Calculated properties

| compound | space group | case | method | remark | surface energy γ [J/m²] |
|---|---|---|---|---|---|
| Hg7In32TcSe24(1-10) surface | P1 | - | r2SCAN+rVV10 | perhaps lowered by a distortion | 0.44 |
| CdUF6 | Fm-3m | (100) surface | r2SCAN+rVV10 | may be polar | 0.84 |
| SrGdRh4 | F-43m | (110) surface | r2SCAN meta-GGA | - | 1.58 |
| YFeSi2(010) surface | P21/m | - | r2SCAN meta-GGA | - | 1.43 |
| NdMg5Ni(001) surface | Cmcm | no spin | DFT (PBEsol) | - | 0.93 |
| ZrAl2Si(101) surface | I-4m2 | - | r2SCAN meta-GGA | - | 1.38 |
| KGeP(10-10) surface | P63mc | - | r2SCAN+rVV10 | - | 0.63 |
| Sr8Mn2FeN8 | C2/m | (010) surface | r2SCAN meta-GGA | - | 0.72 |
| Sb3AsTe6 | Cm | (100) surface | r2SCAN+D4 | - | 0.14 |
| CaTe3(010) surface | Cmcm | - | r2SCAN+rVV10 | - | 0.18 |
| Cd2Ge2As3P(10-1) surface | C2 | - | r2SCAN+rVV10 | - | 0.87 |
| GaAl4Sb5(110) surface | Imm2 | - | r2SCAN meta-GGA | - | 0.76 |
| In23Se28(201) surface | Cm | - | r2SCAN+rVV10 | - | 0.40 |
| Ni2In3(01-11) surface | P-3m1 | no spin | r2SCAN meta-GGA | - | 1.12 |
| ScMnPt2(211) surface | P4/mmm | - | r2SCAN meta-GGA | - | 1.72 |
| Ca7Ga3N2(010) surface | Cmmm | - | r2SCAN+rVV10 | - | 0.84 |